| Crystal | Symmetry | Functional | Enthalpy of formation [eV atom⁻¹] |
|---|---|---|---|
| cubic CuV₂S₄ | Fd3̄m | vdW-DF-cx | -0.84 |
| monoclinic La₂O₂(SO₄) | C2/c | HSEsol | -2.93 |